First-principles data

rhombohedral Tb2V5Co6Ni6 in R-3m, No. 166 | PBE | unit-cell parameter a 8.315 Å | c 12.52 Å
rhombohedral Ag3CuCl2Br2 in R-3m, No. 166, at p = 3 GPa | PBE | unit-cell parameter a 3.848 Å | c 38.89 Å | crystal density 6.170 g/cm³ | nearest-neighbor distance averaged over all atoms 2.721 Å | d_min(Ag–first shell) 2.772 Å | longest Ag bond length in the first coordination shell 2.844 Å
monoclinic ordered Hf0.5Zr0.5O2 in P21/m, No. 11, biaxially strained by -1.5% in the (010) plane | PBE | unit-cell parameter a 5.175 Å | b-axis lattice constant 3.650 Å | c 7.101 Å | crystal density 8.262 g/cm³ | nearest-neighbor distance averaged over all atoms 2.068 Å | d_min(Hf–first shell) 2.054 Å
Rb2MnVF8 in P2/c | PBE+U | unit-cell parameter a 7.826 Å | b-axis lattice constant 6.289 Å | c 11.12 Å | angle between the a and c axes of the conventional cell 134.3 deg